{"formula": "F-terminated Si(110) with one F per top-layer Si atom", "case": "etch step Br(g) → Br (on its neighbour Si), with the surface's Si-Si parted (the first reaction of Br• near the Si-Si chain bond of (*Si)(*SiF)2SiF), lateral cell area of 1.25 nm²", "xc": "HSE06-D3(BJ)//r2SCAN+rVV10", "remark": "not checked against measurements; without the halogen atom's spin-orbit coupling", "ΔE_rxn (separated reactants → product) [eV]": -1.17}
{"formula": "reaction AlH2(acac)* → AlH2* + acac* on Al/Cu-terminated θ-CuAl2(101)", "case": "acac: acetylacetonate", "xc": "optB88-vdW//rev-vdW-DF2", "remark": "this method puts whole depositions too far uphill", "ΔE_rxn (species adsorbed separately) [eV]": 0.68}
{"formula": "the reaction Ir(cod)(Cp)* → Ir(Cp)* + cod* on Ir(100)", "case": "cod: 1,5-cyclooctadiene", "xc": "r2SCAN+rVV10//rev-vdW-DF2", "remark": "this method puts whole depositions too far uphill", "ΔE_rxn (species adsorbed separately) [eV]": -3.62}
{"formula": "decomposition of chemisorbed or physisorbed CH2C(CH)O to surface-bound CH2C(C)O and H on Al/Ru-terminated RuAl(110)", "xc": "RPBE//rev-vdW-DF2", "remark": "not checked against measurements", "ΔE_rxn (species adsorbed separately) [eV]": 0.05}
{"formula": "reaction Si2H6* → 2 SiH3* on Si-terminated Mo3Si(110) precovered with 17.7 F per nm²", "case": "simulation cell of 1.35 nm² in the surface plane", "xc": "r2SCAN+rVV10//rev-vdW-DF2", "remark": "not checked against measurements; the surface itself rearranges; it may split as it lands; the layer rearranges into a higher form than its reference, and a lower one may exist", "ΔE_rxn (species adsorbed separately) [eV]": 3.26}
{"formula": "NH3* + Cl* -> NH2* + HCl* step on the Al-terminated Ni2Al3(10-11) slab", "xc": "RPBE//rev-vdW-DF2", "remark": "not checked against measurements", "ΔE_rxn (species adsorbed separately) [eV]": 1.25}
{"formula": "reaction CCCHCHO* + O* → CCCHCO* + OH* on the Rh(100) surface", "xc": "RPBE//rev-vdW-DF2", "remark": "not checked against measurements", "ΔE_rxn (species adsorbed separately) [eV]": -0.22}
{"formula": "reaction AlH(Me-amd)* → Al(Me-amd)* + H* on Al-terminated NiAl(100)", "case": "Me-amd: N,N'-dimethylacetamidinate", "xc": "RPBE//rev-vdW-DF2", "remark": "this method puts whole depositions too far uphill", "ΔE_rxn (species adsorbed separately) [eV]": 0.01}
{"formula": "otherwise H-covered Ge(001)-2×1", "case": "reaction SiH2CH3* + H* → SiH2* + CH4(g) (elimination from an adsorbed fragment; the group's CH3 leaves with the other site's H) at neighbouring atoms of two dimers in one row (Ge-SiH2CH3 and Ge-H), 2.56 nm² cell", "xc": "rev-vdW-DF2//r2SCAN+rVV10", "remark": "not checked against measurements", "energy of reaction to the separated products, best of the sites examined [eV]": 0.65}
{"formula": "hydroxylated monoclinic HfO2(-111), with 2.3 terminal OH and 2.3 bridging OH per nm²", "case": "reaction O-H* + MoCl5 → O-MoCl4* + HCl (first ligand exchange), 1.31 nm² cell", "xc": "r2SCAN+rVV10", "remark": "not checked against measurements", "reaction energy with both reactants and products at infinite separation [eV]": -2.28, "ΔE_rxn from the separated reactants to the adsorbed products, prior to desorption [eV]": -2.92, "product desorption energy [eV]": 0.64}
{"formula": "dissociation of adsorbed SiH2I2 into adsorbed SiH2I and I on Mo/Si-terminated tetragonal MoSi2(110)", "xc": "rev-vdW-DF2", "remark": "not checked against measurements", "ΔE_rxn (species adsorbed separately) [eV]": -0.01}
{"formula": "amorphous SiO2 with 4.1 OH per nm²", "case": "etch step (*O)SiF3 + HF(g) + NH3(g) → *OH + NH3(g) + SiF4(g) (HF breaking the last Si-O back bond, with NH3 as the proton's relay; once the site has reacted with 2 HF), at a site where one Si atom starts bonded to F at 1.57, F at 1.57, F at 1.57, O at 1.59 Å, 1.45 nm² cell", "xc": "HSE06-D3(BJ)//r2SCAN+rVV10", "remark": "not checked against measurements; a structure isn't fully relaxed; one patch of a glass that a learned potential made; one site of one small amorphous model; the surface is metastable, as it has a lower form", "energy of the separated products relative to the separated reactants [eV]": 0.03, "energy of reaction at the most favorable site found, from isolated reactants to desorbed products [eV]": -0.02, "ΔE_rxn (separated reactants → adsorbed products, before desorption) [eV]": -0.87}
{"formula": "the reaction CN* → C* + N* on Al/Co-terminated CoAl(110) precovered with 4.4 N per nm²", "case": "0.91 nm² cell", "xc": "optB88-vdW//rev-vdW-DF2", "remark": "not checked against measurements; the program warned about an electronic state; the layer rearranges into a higher form than its reference, and a lower one may exist", "ΔE_rxn (species adsorbed separately) [eV]": 1.05}
{"formula": "elementary step HCOOH* → HCOO* + H* on I-covered Mo(321) with 5.4 preadsorbed I atoms per nm²", "case": "simulation cell of 1.11 nm² in the surface plane", "xc": "RPBE//rev-vdW-DF2", "remark": "not checked against measurements; the layer rearranges into a higher form than its reference, and a lower one may exist", "ΔE_rxn (species adsorbed separately) [eV]": -1.32}
{"formula": "CNH2* → CNH* + H*, Al/Cu-terminated η2-CuAl(001), axes b < c < a", "xc": "r2SCAN+rVV10//rev-vdW-DF2", "remark": "not checked against measurements", "ΔE_rxn (species adsorbed separately) [eV]": 0.12}
{"formula": "reaction ZrBr* + H* → Zr* + HBr* on Al-terminated D023-ZrAl3(110)", "xc": "rev-vdW-DF2", "remark": "this method puts whole depositions too far uphill", "ΔE_rxn (species adsorbed separately) [eV]": 2.63}
{"formula": "the reaction N2O* → NO* + N* on Ru(0001) precovered with 1.9 (Cp) per nm²", "case": "1.59 nm² cell", "xc": "RPBE//rev-vdW-DF2", "remark": "not checked against measurements", "ΔE_rxn (species adsorbed separately) [eV]": -2.03}
{"formula": "a-Si3N4 (NH2 areal density = 4.3 nm⁻², NH areal density = 4.3 nm⁻²)", "case": "etch step (*N)SiF3 + HCl(g) → *NH + SiClF3(g) (HCl breaking the last Si-N back bond; once the site has reacted with 2 HF), scission of the 1.68 Å bond at the Si with starting bonds Si-F 1.57, 1.58, 1.59 Å and Si-N 1.68 Å, in-plane cell area 1.16 nm²", "xc": "RPBE//r2SCAN+rVV10", "remark": "not checked against measurements; its edge-sharing tetrahedra may be unusually reactive; one patch of a glass that a learned potential made; one site of one small amorphous model; the reference surface relaxed to a lower form; the surface is metastable, as it has a lower form", "E_rxn (non-interacting products minus non-interacting reactants) [eV]": -0.61, "ΔE (separated reactants → adsorbed products) [eV]": -0.21}
{"formula": "reaction cyclo[CCHCHCHCH]* → CHCHCHCHC* on Si-terminated HfSi(210) (axes b < c < a)", "xc": "optB88-vdW//rev-vdW-DF2", "remark": "not checked against measurements", "ΔE_rxn (species adsorbed separately) [eV]": 0.33}
{"formula": "*SiClN(CH3)2 decomposition to *N(CH3)2 + *SiCl over the Ni/Si-terminated (010) facet of NiSi (lattice constants b < a < c)", "xc": "r2SCAN+rVV10//rev-vdW-DF2", "remark": "not checked against measurements", "ΔE_rxn (species adsorbed separately) [eV]": 0.19}
{"formula": "a-InGaZnO4", "case": "reaction Ga-O + NH3 → Ga-NH2 + H-O of one molecule with one Ga-O bond, one typical bond, r(Ga–O) = 1.84 Å, CN(attacked Ga) = 4 O, CN(leaving O) = 2 Ga + 1 Zn, θ at O = 111°, 113° relative to the bond", "xc": "r2SCAN+rVV10", "remark": "this method missed its lab check on reaction energies; a learned potential made the glass; other bonds change too; the search is unsure in glasses with a metal; the attacked bond doesn't fully break", "reaction energy relative to the gas-phase molecule and the pristine glass (negative = exothermic) [eV]": 1.79}
{"formula": "decomposition of surface-bound Ni(CH3CH(CH3)NCHCHNC(CH3)CH3) to adsorbed Ni and adsorbed CH3CH(CH3)NCHCHNC(CH3)CH3 on nickel (111)", "xc": "RPBE//rev-vdW-DF2", "remark": "this method puts whole depositions too far uphill", "ΔE_rxn (species adsorbed separately) [eV]": 0.25}
{"formula": "HI_ads + O_ads -> OH_ads + I_ads on Mo5Si3(110) (Si-terminated)", "xc": "optB88-vdW//rev-vdW-DF2", "remark": "not checked against measurements", "ΔE_rxn (species adsorbed separately) [eV]": -1.31}
{"formula": "CuCl2(001)", "case": "ligand transfer Cl* + Sn(acac)2 → acac* + SnCl(acac), which hands acac to a top Cu atom (originally bonded to 4 Cl), lateral cell area of 1.67 nm²", "xc": "r2SCAN+rVV10", "remark": "not checked against measurements; a lower magnetic state may exist", "overall reaction energy for the lowest-energy surface structure found, separated reactants to separated products [eV]": 0.66}